DFT results

potassium vanadium arsenide KVAs [P4/nmm] by DFT-r2SCAN → formation energy -0.54 eV per atom
copper gallium bromide CuGaBr4 [P-42c] by DFT-r2SCAN → theoretical density 4.24 g/cc, E_hull (compound itself excluded from the hull) -38 meV per atom, crystal binding energy relative to isolated atoms 2.79 eV per atom